DFT results

HSE06 ΔSCF on r2SCAN+rVV10 geometries predicts that an S atom (in C2H5S; bonded to C, and to Si of the surface) of reacted EtSH (split into C2H5S (on Si) and H (on Si)) on p(2×2) asymmetric-dimer reconstruction of clean Si(100) (0.85 nm⁻² coverage) (remark: not checked against measurements; other products may be lower) has a core-level S 2p3/2 binding-energy shift (relative to S bonded to H and C in gaseous EtSH) of -2.02 eV.